1. diamond cubic Si [Fd-3m], In substitutional (In_Si), charge 0, spin 1/2, about Cs symmetry, nucleus: Si with 4 Si at 2.35 to 2.36 Å, 3.71 Å from the atom with the most spin, mean of 2 alike: r2SCAN on HSE06 geometries (remark: the cell is far too small for this state; the isotropic part lacks core polarization) isotropic ²⁹Si hyperfine parameter A_iso -8.12 MHz, ²⁹Si anisotropic hyperfine parameter b (with A∥ = a + 2b) -3.70 MHz